Computed values

HfZrCl8 (P2) was studied in r2SCAN+D3(BJ), where its calculated density equals 3.395 g cm⁻³, its average nearest-neighbour interatomic distance equals 2.380 Å, its lattice parameter along the a axis equals 6.195 Å, its b equals 7.333 Å, its cell length c equals 6.301 Å and its cell angle beta (conventional cell) equals 109.0 degrees.
K4I3Cl (Pm-3m) was studied in GGA-PBEsol, where its calculated density equals 2.928 g cm⁻³, its average nearest-neighbour interatomic distance equals 3.437 Å, its lattice parameter along the a axis equals 6.873 Å, its mean bond length at the Cl site for 6-fold coordination equals 3.437 Å and its mean bond length at the I site for 6-fold coordination equals 3.437 Å.